DFT results

crystal	case	method	remark	adsorption energy before reaction (negative if bound) [eV]	reaction energy (from the separated reactants to the separated products) [eV]	reaction energy (from the separated reactants to the adsorbed products, before desorption) [eV]	desorption energy of the gaseous product [eV]
hydrogen-covered silicon (001)-2×1 surface containing nonrebonded SB steps	reaction SiHCl3(g) + H* → SiHCl2* + HCl(g) (exchange with a surface group; the two bonds swap partners) at a surface Si atom at a step's edge, surface supercell of 4.73 nm²	ωB97M-V//r2SCAN+rVV10	not checked against measurements	-0.39	0.81	0.59	0.22